Calculated properties

Crystal & Symmetry & System & Functional & Remark & Result \\
\hline
Cd2SnSiP4 & I-4 & Cr on Sn's site & r2SCAN, against HSE06's band edges & - & defect's donor level, below the conduction-band bottom 1.79 eV; defect's acceptor level, above the valence-band top 1.11 eV; defect's deepest level, from the nearer band edge 0.84 eV \\
Ca2Pt7ZnP3 (116) & I-4m2 & - & DFT-r2SCAN & - & surface energy 1.14 J/m² \\
DyMg2In3 (131) & Cmmm & - & RPBE & - & adsorption energy of OH by RPBE -1.49 eV; adsorption energy of Cl by RPBE -1.96 eV; adsorption energy of Cl less that of OH by RPBE -0.474 eV \\
Sc3TiO6 & Ia-3 & - & r2SCAN+rVV10 & - & density 4.00 g/cm³; energy above competing phases 22 meV/atom; cohesive energy 7.19 eV/atom \\
Cu2ZnIn2S5 & Cm & neutral S vacancy defect, S-rich regime & DFT-r2SCAN & - & formation energy 2.16 eV \\
La3AsS3 (100) & P213 & - & DFT-r2SCAN & on (100), N next to La, H to As & energy of NH3's fragments side by side in r2SCAN -1.40 eV \\
U2O5 & Pbam & - & DFT-HSE06 & - & calculated least direct gap 2.96 eV \\
Pd5Se8 & F-43m & - & r2SCAN+rVV10 & - & shear modulus 13 GPa; Young's modulus 36 GPa \\
VCrC2 & P4/mmm & - & DFT-PBEsol & - & formation energy -0.21 eV per atom \\
ErBiO3 (10-10) & R3c & - & DFT-r2SCAN & - & surface energy 1.00 J/m² \\
Hf3Pd5 & P4/mmm & - & DFT-r2SCAN & - & bulk modulus 171 GPa \\
Hf2Os3Al (01-12) & R-3m & - & DFT-r2SCAN & - & surface energy 2.50 J/m² \\